Calculated properties

Q: What does LAK on r2SCAN geometries give for Zn2SnO4 (P4122) with W on 25% of the Sn sites (3.1×10²¹ cm⁻³) (periodic array of neutral dopants, at the undoped r2SCAN lattice, no spin-orbit coupling) (remark: the same calculation in HSE06 missed its lab check; dopant states pin the Fermi level, so the carrier count is an estimate)?
A: The calculated shift in bandgap energy from the undoped to the doped crystal (host-like band edges) is 0.303 eV.